Simulation summary

1. TaNaOCl4 (C2), -2.4% biaxial strain in the (100) plane: r2SCAN+D3(BJ) computed band-gap energy 3.17 eV
2. SrP2O6 (P-31m): PBEsol (remark: doubtful) harmonic mean of the directional hole effective masses 5.315 m_e
3. Mg4Si3GeN8 (P1), +1.2% uniaxial strain along [010]: PBE0 computed minimum direct energy gap 6.170 eV
4. chalcopyrite SnZnP2, +1.6% biaxial strain in the (100) plane: PET-OMat-S+D3(BJ) (machine-learned potential) strain-induced change in total energy 3.597 meV per atom, direction-averaged in-plane stress σip (positive for tension) 1.565 GPa
5. Ca3Cd2Cu2As4 (P-3m1): HLE17 effective mass of electrons 0.09 m_e
6. Ag3Sc2Mg2 (R-3m), on the lattice of Mg2Sc2Pt3: r²SCAN resistivity ρ at 300 K 26.9 μΩ·cm
7. Hg4CdSe2Te3 (Imm2): SOGGA (remark: without LO-TO splitting) ω_max(Γ) 175 cm^-1
8. Mo2InCsO8 (P-3m1): HSE06 computed minimum direct energy gap 5.889 eV
9. Pt6Mg2B (Fm-3m): PET-MAD-S 1.6 (machine-learned potential) bulk elastic modulus 173 GPa
10. Ga2Cu2La (I4/mmm): PET-OMat-S (machine-learned potential) shear modulus (VRH average) 12.86 GPa, aggregate Young's modulus Y (VRH) 36.65 GPa, elastic tensor component C11 140.9 GPa, elastic tensor component C12 44.61 GPa, elastic tensor component C13 65.18 GPa, elastic tensor component C33 101.5 GPa
11. P2O3 (Fdd2): DSH computed minimum direct energy gap 7.422 eV
12. Ga2Mg4BaSi (P4/mmm): HSE12 computed band-gap energy 0.00 eV